r²SCAN run on CdSeS (P213) finished: volumetric mass density = 5.38 g/cm3, decomposition energy (negative if stable) = 77 meV atom⁻¹, E_coh = 2.64 eV/atom
r²SCAN run on indium tin telluride (InSn4Te) (R-3m, No. 166) finished: volumetric mass density = 5.47 g/cm3, decomposition energy (negative if stable) = 14 meV atom⁻¹, density of states at the Fermi level = 0.01 per eV per atom
r²SCAN run on Cu2SbAsTe2 (Pmn21) finished: volumetric mass density = 6.04 g/cm3, decomposition energy (negative if stable) = -3 meV atom⁻¹, E_coh = 3.03 eV/atom, density of states at the Fermi level = 0.12 per eV per atom
r2SCAN+rVV10 run on LaCuTeS (P21/c, No. 14) finished: volumetric mass density = 6.44 g/cm3, decomposition energy (negative if stable) = -27 meV atom⁻¹, E_coh = 5.00 eV/atom
r²SCAN run on iridium niobium nitride (Ir2Nb4N3) (R3m, No. 160) finished: volumetric mass density = 11.86 g/cm3, decomposition energy (negative if stable) = 173 meV atom⁻¹, E_coh = 6.96 eV/atom, density of states at the Fermi level = 0.43 per eV per atom
r²SCAN run on Sc2Hf14Ga5C10Br (P63/mmc, No. 194) finished: volumetric mass density = 10.60 g/cm3, decomposition energy (negative if stable) = 27 meV atom⁻¹, E_coh = 6.86 eV/atom, density of states at the Fermi level = 0.22 per eV per atom
r2SCAN+U run on Ca2MgFe(CO3)4 (P-1, No. 2) finished: volumetric mass density = 3.08 g/cm3, decomposition energy (negative if stable) = 1 meV atom⁻¹
r²SCAN run on Al2CS (Pna21, No. 33) finished: volumetric mass density = 2.67 g/cm3, decomposition energy (negative if stable) = -34 meV atom⁻¹, E_coh = 5.17 eV/atom
r²SCAN run on samarium iridium boride (Sm2IrB3) (P6/mmm, No. 191) finished: volumetric mass density = 9.71 g/cm3, decomposition energy (negative if stable) = 250 meV atom⁻¹, density of states at the Fermi level = 0.63 per eV per atom
r2SCAN+rVV10 run on zinc-blende InSb (F-43m) finished: volumetric mass density = 5.67 g/cm3, decomposition energy (negative if stable) = -183 meV atom⁻¹, E_coh = 2.92 eV/atom; vs experiment: density 5.77 g/cm³ (300 K), cohesive energy 523 kJ/mol
r²SCAN run on MnFeSb (P4/nmm) finished: volumetric mass density = 7.33 g/cm3, decomposition energy (negative if stable) = 115 meV atom⁻¹, E_coh = 3.52 eV/atom, density of states at the Fermi level = 0.08 per eV per atom
r²SCAN run on Bi2Zn3B7N7 (P3, No. 143) finished: volumetric mass density = 3.13 g/cm3, decomposition energy (negative if stable) = 103 meV atom⁻¹, E_coh = 5.43 eV/atom
r²SCAN run on K3Na2Ag3Sn4O12 (C2/m, No. 12) finished: volumetric mass density = 5.61 g/cm3, decomposition energy (negative if stable) = -3 meV atom⁻¹, E_coh = 4.08 eV/atom
r²SCAN run on iron copper silicide (Fe7Cu6Si3) (P4/mmm, No. 123) finished: volumetric mass density = 7.80 g/cm3, E_coh = 4.49 eV/atom, density of states at the Fermi level = 0.36 per eV per atom
r2SCAN+rVV10 run on GaS (R-3m) finished: volumetric mass density = 3.91 g/cm3, decomposition energy (negative if stable) = 6 meV atom⁻¹, E_coh = 3.82 eV/atom; vs experiment: GaS (hexagonal (lamellar), P63/mmc): density 3.86 g/cm³
r²SCAN run on tantalum niobium carbide (Ta2Nb3C4) (C2/m, No. 12) finished: volumetric mass density = 10.37 g/cm3, decomposition energy (negative if stable) = 35 meV atom⁻¹, E_coh = 7.97 eV/atom, density of states at the Fermi level = 0.28 per eV per atom